{"compound": "zincblende SiC", "system": "Si-site Cd (Cd_Si), charge -2", "method": "DFT (r2SCAN)", "distance of the cadmium atom from its nominal lattice position [Å]": 0.00}
{"compound": "C", "space_group": "Fd-3m", "system": "Cd on C's site, charge +1, 3 unpaired electrons", "method": "DFT (r2SCAN)", "distance of the cadmium atom from its nominal lattice position [Å]": 0.00}